1. amorphous SiO2 with 4.1 OH/nm², bis(tert-butylimido)bis(dimethylamido)molybdenum adsorbed on a full inhibitor layer of acetic acid (bound by AcOH + OH* → C2H3O2* + H2O; 3.4 per nm²), less one molecule per cell,, cell footprint 1.45 nm²: transition-state theory on rev-vdW-DF2//r2SCAN+rVV10 (remark: not checked against measurements; one patch of a glass that a learned potential made; the slab has a lower form; with estimated vibrations) Arrhenius activation energy for molecular desorption (250 °C) 0.70 eV, base-10 logarithm of the rate constant for desorption of the intact molecule in s⁻¹ at 150 °C 11.3, base-10 logarithm of the rate constant for desorption of the intact molecule in s⁻¹ at 250 °C 13.0